Calculations on the aqueous cleavage of the Si-Si bond of Si(GeH3)2(OH)-SiH3 (a cluster model of SiGe) by water (3 further explicit waters, in pure water, direct path with no adduct) with ωB97M-V/C-PCM//B3LYP-D4 (remark: this method missed its lab check) yield a Gibbs energy of the reactant complex relative to the separated reactants (25 °C) of 18.2 kJ/mol, a Gibbs energy of the first transition state relative to the separated reactants (Si-O forms, Si-Si breaks and H transfer, 25 °C) of 116.2 kJ/mol, a Gibbs energy of the intermediate relative to the separated reactants (with the bond broken and a new group on the center, 25 °C) of 102.2 kJ/mol, a Gibbs energy of the second transition state relative to the separated reactants (H transfer, 25 °C) of 105.6 kJ/mol and a Gibbs energy of the product complex relative to the separated reactants (25 °C) of -72.9 kJ/mol.